Within DFT-LDA, GeSe2 (R-3m) is found to have an electronic DOS in a window of about ±0.2 eV centered on the Fermi energy of 0.442 states/eV per atom and a ⟨vF⟩ of 3.456 10⁵ m/s.
Nb3Co2PdSi3 (P3m1) was studied in MS1, where its electronic DOS in a window of about ±0.2 eV centered on the Fermi energy equals 0.423 states/eV per atom.